{"formula": "orthorhombic Ba2SrGa2", "sg": "Immm, no. 71", "xc": "r2SCAN", "ρλ product along the least favorable axis [×10⁻¹⁶ Ω m²]": 38.4}
{"formula": "orthorhombic Ca3IrIn", "sg": "Fmmm, no. 69", "xc": "r2SCAN", "ρλ product along the least favorable axis [×10⁻¹⁶ Ω m²]": 27.5}
{"formula": "La2Ni4InAs3", "sg": "P-4m2", "xc": "r2SCAN", "ρλ product along the least favorable axis [×10⁻¹⁶ Ω m²]": 24.4}
{"formula": "NiRh4Al3", "sg": "P4/mmm", "xc": "r2SCAN", "ρλ product along the least favorable axis [×10⁻¹⁶ Ω m²]": 34.5, "spin polarization P of the electric current [%]": 45}
{"formula": "Ti3Ru2Zn", "sg": "P4/mmm", "xc": "r2SCAN", "ρλ product along the least favorable axis [×10⁻¹⁶ Ω m²]": 36.1}
{"formula": "hexagonal Zr6NiSn2", "sg": "P-62m, no. 189", "xc": "r2SCAN", "ρλ product along the least favorable axis [×10⁻¹⁶ Ω m²]": 38.9}
{"formula": "tetragonal Sc5Cu4Ag", "sg": "P4/mmm, no. 123", "xc": "r2SCAN", "ρλ product along the least favorable axis [×10⁻¹⁶ Ω m²]": 13.4}
{"formula": "AgSb3", "sg": "R-3m", "xc": "r²SCAN+rVV10", "ρλ product along the least favorable axis [×10⁻¹⁶ Ω m²]": 10.2}
{"formula": "Ni8Ga2P", "sg": "Immm", "xc": "r2SCAN", "ρλ product along the least favorable axis [×10⁻¹⁶ Ω m²]": 19.4}
{"formula": "tetragonal TiW4Si10", "sg": "I4/mmm, no. 139", "xc": "r2SCAN", "ρλ product along the least favorable axis [×10⁻¹⁶ Ω m²]": 179}
{"formula": "rhombohedral Ca2Ir3Ge", "sg": "R-3m, no. 166", "xc": "r2SCAN", "ρλ product along the least favorable axis [×10⁻¹⁶ Ω m²]": 15.5}
{"formula": "monoclinic VFePt3", "sg": "C2/c, no. 15", "xc": "r2SCAN", "ρλ product along the least favorable axis [×10⁻¹⁶ Ω m²]": 15.9, "spin polarization P of the electric current [%]": 2}
{"formula": "Pd5Au7", "sg": "C2/m", "xc": "r2SCAN", "ρλ product along the least favorable axis [×10⁻¹⁶ Ω m²]": 16.1}
{"formula": "monoclinic Ni6CuGa3", "sg": "P2_1/m, no. 11", "xc": "r2SCAN", "ρλ product along the least favorable axis [×10⁻¹⁶ Ω m²]": 18.1}
{"formula": "Ca3Ir2Sn4", "sg": "C2/m", "xc": "r2SCAN", "ρλ product along the least favorable axis [×10⁻¹⁶ Ω m²]": 46.2}
{"formula": "tetragonal Y2CoRh", "sg": "P4/mmm, no. 123", "xc": "r2SCAN", "ρλ product along the least favorable axis [×10⁻¹⁶ Ω m²]": 83.6}